DFT results

(310) KVH3 surface (Pm-3m) by r²SCAN+rVV10 => surface energy 1.0 J/m²
BaGdO (P4/nmm) by r2SCAN => formation energy -2.0 eV per atom
YNbF6 (P63/mmc) by r2SCAN (remark: the magnetic order is undecided) => net magnetic moment 0.1 μB per atom
(001) Cu2ZnCr8TiS16 surface (P-4m2) by r2SCAN (remark: may be polar) => surface energy 0.8 J/m²